First-principles data

We ran LAK on r²SCAN geometries on an In atom (bonded to 6 O at 2.10 to 2.33 Å) in amorphous InGaZnO4 cooled from the melt at 270 K/ps (pristine, quenched model 3) (remark: such values missed their lab check, which had only other elements; a learned potential made the glass; the sign means little, as η is near 1) and found that its QCC C_Q for In-115 is 152 MHz.